TM predicts that Cd4SeS2Te [Pm, #6] has an electron effective mass of 0.11 m_e. r2SCAN predicts that HgCs2Se [Fm-3m, #225] has an electron effective mass of 0.33 m_e. r2SCAN predicts that InIrNbLi [F-43m, #216] has an electron effective mass of 0.34 m_e. HSE06 predicts that Pb3Ge2S2Se3 [R3m, #160] has an electron effective mass of 0.20 m_e.